{"formula": "GaN (wurtzite), Gd content 41.7% of cation sites", "case": "unstressed, disorder represented by a single Ga28Gd20N48 quasirandom cell", "xc": "GGA-PBEsol", "remark": "not checked against measurements", "ε_11^S (static, ⊥ c)": 13.15, "static relative permittivity ε_r along c at constant strain": 15.88}
{"formula": "AlN (wurtzite), Dy content 33.3% of cation sites", "case": "unstressed, disorder represented by a single Al32Dy16N48 quasirandom cell", "xc": "r2SCAN+rVV10", "ε_11^S (static, ⊥ c)": 10.27, "static relative permittivity ε_r along c at constant strain": 13.25}
{"formula": "AlN (wurtzite), Ge content 12.5% of cation sites, compensating cation vacancies 4.17% of cation sites", "case": "unstressed, disorder represented by a single Al40Ge6N48 quasirandom cell", "xc": "HSE06 hybrid DFT", "ε_11^S (static, ⊥ c)": 8.06, "static relative permittivity ε_r along c at constant strain": 9.65}
{"formula": "wurtzite GaN with B on 16.7% of the cation sites", "case": "(0001) film at 0% biaxial strain, one quasi-random Ga40B8N48 cell", "xc": "DFT-LDA", "remark": "not checked against measurements", "ε_11^S (static, ⊥ c)": 9.99, "static relative permittivity ε_r along c at constant strain": 13.45}
{"formula": "wurtzite GaN in which Be replaces 12.5% of the cations and 4.17% of the N sites are left vacant for charge compensation", "case": "unstressed, disorder represented by a single Ga42Be6N46 quasirandom cell", "xc": "r2SCAN+rVV10", "remark": "not checked against measurements", "ε_11^S (static, ⊥ c)": 9.30, "static relative permittivity ε_r along c at constant strain": 10.21}
{"formula": "Al0.83Sc0.17N (wurtzite), Y content 2.08% of cation sites", "case": "unstressed, disorder represented by a single Al39Sc8YN48 quasirandom cell", "xc": "GGA-PBEsol", "ε_11^S (static, ⊥ c)": 9.33, "static relative permittivity ε_r along c at constant strain": 11.77}
{"formula": "AlN (wurtzite), La content 33.3% of cation sites", "case": "(0001) film, biaxial strain ε = -3%, one quasi-random cation arrangement in an Al32La16N48 cell", "xc": "r2SCAN+rVV10", "remark": "not checked against measurements", "ε_11^S (static, ⊥ c)": 15.56, "static relative permittivity ε_r along c at constant strain": 18.21}
{"formula": "(Mg, Ti)-codoped w-AlN with Mg on 8.33% and Ti on 8.33% of cation sites", "case": "(0001) film, biaxial strain ε = +3%, one quasi-random cation arrangement in an Al40Mg4Ti4N48 cell", "xc": "DFT-LDA", "remark": "not checked against measurements", "ε_11^S (static, ⊥ c)": 9.50, "static relative permittivity ε_r along c at constant strain": 13.10}
{"formula": "(Ca, Ti)-codoped w-AlN with Ca on 16.7% and Ti on 16.7% of cation sites", "case": "(0001) film, biaxial strain ε = +2%, one quasi-random cation arrangement in an Al32Ca8Ti8N48 cell", "xc": "r2SCAN meta-GGA", "remark": "not checked against measurements", "ε_11^S (static, ⊥ c)": 10.64, "static relative permittivity ε_r along c at constant strain": 13.20}
{"formula": "wurtzite AlN in which Mg replaces 18.8% of the cations and 6.25% of the N sites are left vacant for charge compensation", "case": "unstressed, disorder represented by a single Al39Mg9N45 quasirandom cell", "xc": "HSE06 hybrid DFT", "ε_11^S (static, ⊥ c)": 7.84, "static relative permittivity ε_r along c at constant strain": 9.68}
{"formula": "Al0.75Sc0.25N (wurtzite), Y content 16.7% of cation sites", "case": "(0001) film, biaxial strain ε = +2%, one quasi-random cation arrangement in an Al28Sc12Y8N48 cell", "xc": "GGA-PBEsol", "remark": "not checked against measurements", "ε_11^S (static, ⊥ c)": 11.21, "static relative permittivity ε_r along c at constant strain": 17.71}
{"formula": "wurtzite AlN with La on 25% of the cation sites, with the dopants filling adjacent basal planes in turn", "case": "stress-free, Al36La12N48 cell", "xc": "GGA-PBEsol", "remark": "the cell is held, and may deform if free", "ε_11^S (static, ⊥ c)": 15.07, "static relative permittivity ε_r along c at constant strain": 14.94}